dried amorphous SiO2 surface exposing strained Si sites (free OH density 1.4 nm⁻²), reaction O-H* + Ge2H6 → O-GeH2(GeH3)* + H2, at a gas pressure of 10 Pa, in a 1.45 nm² simulation cell by transition-state theory on optB88-vdW//r²SCAN+rVV10 (remark: r2SCAN+rVV10 missed its lab check on sticking probabilities; one patch of a glass that a learned potential made; the slab has a lower form; with estimated vibrations) => log k (base 10, k in s⁻¹) for the surface reaction from the adsorbed state at 250 °C -6.3